When Al$_2$HfO$_5$ (aluminum hafnium oxide) [Cmcm] is calculated with DFT-r2SCAN, the K$_0$ is 178 GPa. When TlAgCd$_2$As$_2$Se$_6$ [I$\bar{4}$2m] is calculated with r²SCAN+rVV10, the volume per atom is 27.1 Å³ per atom. When intermetallic NdPt$_4$In [F$\bar{4}$3m] is calculated with DFT-r2SCAN, the K$_0$ is 170 GPa. We ran r²SCAN+rVV10 on Mg$_3$ZnO$_4$ (magnesium zinc oxide) [P6$_3$/mmc] and found that its total magnetic moment per atom is 0.00 μB/atom. We ran DFT-r2SCAN on an intermetallic V$_2$WRe$_4$Al(314) slab [I4/mmm] and found that its surface energy γ is 3.54 J/m². When Mg3HfTi5O3N6 [C2/m] is calculated with DFT-r2SCAN, the enthalpy of formation is -2.25 eV atom⁻¹. We ran DFT-r2SCAN on GaAlAs$_2$O$_8$ [P$\bar{1}$] and found that its electron–phonon contribution to dE_g/dT near 300 K (r2SCAN phonons, no thermal expansion) is -0.532 meV/K. We ran r²SCAN disordered spins on intermetallic MnCo$_5$Pt$_4$ [C2] (transition: Curie) and found that its T$_C$^MFA (disordered spins) is 1435 K.